Calculated properties

AuLuO2 (R-3m) / HSE / lattice thermal conductivity along a at 300 K by the Boltzmann equation in HSE06: 13.58 W/(m K) / lattice thermal conductivity along b at 300 K by the Boltzmann equation in HSE06: 13.58 W/(m K) / lattice thermal conductivity along c at 300 K by the Boltzmann equation in HSE06: 20.14 W/(m K) / free path beyond which half of the heat is carried at 300 K by the Boltzmann equation in HSE06: 97.8 nm / mean lattice thermal conductivity with one isotope of each element at 300 K by the Boltzmann equation in HSE06: 15.77 W/(m K) / share of the heat-carrying phonons' scattering that is by four-phonon collisions at 300 K by the Boltzmann equation in HSE06: 13.8 %
Li2Cd5O5 (C2/m) / Boltzmann equation in r2SCAN / share of the lattice thermal conductivity that is tunnelling between modes at 300 K by the Boltzmann equation in r2SCAN: 12.73 % / mean width of the phonons, as a share of their frequency, at 300 K by the Boltzmann equation in r2SCAN: 5.60 %
Ag2Al3La (P6/mmm) / r²SCAN / volume: 20 Å³ per atom
Pt5Se4 (I4/m) / r²SCAN / energy of formation: -0.1 eV per atom [expt.: Pt5Se4 (P21/c): formation enthalpy = -241.67 kJ/mol]